{"formula": "gas-phase fragmentation of the rearranged MnOBr⁺ cation to MnO⁺ and atomic bromine", "xc": "ωB97M-V//ωB97X-D3(BJ)", "remark": "not checked against measurements; spin-contaminated", "ΔE_diss(0 K) [eV]": 2.20}
{"formula": "a-SiO2", "case": "one Kr atom, in the ring of 7 Si and 7 O forming one cell's limiting constriction, whose centre lies 2.11 Å from the nearest atom of the undistorted network, shortest contact 2.77 Å for Kr···O", "xc": "transition-state theory on r²SCAN+rVV10", "remark": "not checked against measurements; a learned potential made the glass; may hold only below about 10^5 Pa; uncertain by an order of magnitude or more", "log10 P at 25 °C for that cell (dilute-gas permeability P in mol/(m·s·Pa))": -39.0}
{"formula": "ruthenium aluminide", "sg": "Pm-3m", "case": "free-standing wire, 0.81 nm across and running along [111],, longitudinal transport at 300 K, one 20-atom Al10Ru10 unit per period", "xc": "PBEsol + non-self-consistent spin-orbit coupling on rescaled r²SCAN geometries", "remark": "not checked against measurements; functionals differ widely on its moments", "conductance in the ballistic limit (Fermi energy shifted by -0.2 eV) [G₀]": 2.82, "conductance in the ballistic limit (Fermi energy shifted by -0.1 eV) [G₀]": 2.19, "conductance in the ballistic limit (Fermi energy shifted by +0.1 eV) [G₀]": 3.27, "conductance in the ballistic limit (Fermi energy shifted by +0.2 eV) [G₀]": 2.38}
{"formula": "amorphous In-Ga-Zn oxide (In:Ga:Zn = 5:1:6)", "case": "O atom (neighbours Ga at 1.89 Å (which has 5 O), Zn at 1.94 Å (4 O), Zn at 2.07 Å (5 O), In at 2.21 Å (5 O); 3.53 Å from the defect) at interstitial H (charge -1; as H on metal; nearest metals In at 1.9 Å, In at 1.9 Å, In at 2.8 Å, Zn at 3.0 Å and Zn at 3.2 Å)", "xc": "LAK on r²SCAN geometries", "remark": "such values missed their lab check; a learned potential made the glass; usually not the lowest form at this charge", "¹⁷O quadrupolar coupling constant C_Q [MHz]": 1.30, "η (EFG)": 0.65}
{"formula": "CH3(ads) → CH2(ads) + H(ads) on Mo(110) (CH3 precoverage 5.3 nm⁻²)", "case": "slab area 1.12 × 10⁻¹⁴ cm² per cell", "xc": "RPBE//rev-vdW-DF2", "remark": "the layer rearranges into a higher form than its reference, and a lower one may exist", "activation energy of the reverse reaction from the separately adsorbed products [eV]": 0.99}
{"formula": "[PbF2(OH)]⁻(aq)", "case": "trigonal-pyramidal geometry, singlet state", "xc": "ωB97M-V/SMD//B3LYP-D4 with no outer waters", "Pb–F Wiberg BO": 0.40, "Pb–OH Wiberg bond index": 0.54}
{"formula": "amorphous Al2O3 film surface with an areal OH density of 7.2/nm²", "case": "MoO2Cl2 adsorbed on a full inhibitor layer of isopropanol (bound by iPrOH + OH* → C3H7O* + H2O; 3.6 per nm²), 10 Pa gas pressure, 1.11 nm² cell", "xc": "transition-state theory on optB88-vdW//r²SCAN+rVV10", "remark": "not checked against measurements; one patch of a glass that a learned potential made; the slab has a lower form; with estimated vibrations", "log10(equilibrium coverage) of the molecularly adsorbed species at 400 °C, as a fraction of sites and with reactions neglected": -10.1}
{"formula": "Bi-doped polar orthorhombic Hf0.5Zr0.5O2 (Pca2₁) with Bi on 12.5% of cation sites and charge-compensating vacancies on 3.12% of O sites", "case": "no applied stress, one SQS realization with cell contents Hf14Zr14Bi4O62", "xc": "r²SCAN+rVV10", "Bi effective coordination number": 5.6, "average bond distance of Bi to its bonded neighbors [Å]": 2.288, "Hf effective coordination number": 6.5, "average bond distance of Hf to its bonded neighbors [Å]": 2.126, "Zr effective coordination number": 6.3, "average bond distance of Zr to its bonded neighbors [Å]": 2.133}